According to DFT (r2SCAN), CoPd<sub>5</sub>CuGaS<sub>2</sub> (space group I-4m2, tetragonal) has a shear modulus of elasticity of 39 GPa and an E-modulus of 106 GPa.
At the r2SCAN+rVV10 level, LiHgIn<sub>3</sub>Bi<sub>4</sub> (space group P-43m, cubic) shows a compression modulus of 37 GPa.
At the DFT (r2SCAN) level, Mn<sub>3</sub>Al<sub>5</sub> (112) (space group I4/mmm, tetragonal) shows a vacuum work function of 4.19 eV.
According to the RPA on the spins' coupling (on r2SCAN+U's orbitals), LaNdMn2As2Te2 (space group P3m1) has a RPA energy gain of ferromagnetic over antiparallel alignment of -190 meV per magnetic atom.
According to r2SCAN+rVV10, CaAgBi (space group Pnma, orthorhombic) has a V/N of 26.1 A^3/atom.
According to r2SCAN+U, Sr2CoGaO5 (space group P1) has a shear modulus of elasticity of 54 GPa and an E-modulus of 141 GPa.
According to DFT (r2SCAN), Fe<sub>2</sub>ZrO<sub>5</sub> (space group C2/c, monoclinic) has a V/N of 11.3 A^3/atom.
At the r2SCAN+rVV10 level, YAu<sub>2</sub>InSe<sub>5</sub> (space group P-1, triclinic) shows a ΔE<sub>f</sub> of -0.80 eV per atom.
According to DFT (r2SCAN), La<sub>2</sub>PtO<sub>5</sub> (space group P2<sub>1</sub>/c, monoclinic) has a V/N of 13.5 A^3/atom.
According to DFT (r2SCAN), Ca<sub>3</sub>MnN<sub>3</sub> (space group Cmcm, orthorhombic) has a density of 3.39 g/cm3, a decomposition energy ΔE<sub>d</sub> (compound minus competing phases) of -48 meV atom⁻¹ and a cohesion energy of 4.45 eV per atom.
At the DFT (PBEsol) level, Sc<sub>2</sub>Mn<sub>3</sub>Ru (space group P6<sub>3</sub>/mmc, hexagonal) (remark: the magnetic order is undecided) shows a net magnetic moment μ of 0.14 μB per atom.
At the DFT (r2SCAN) level, AlWO<sub>4</sub> (space group C2/m, monoclinic) shows a compression modulus of 266 GPa.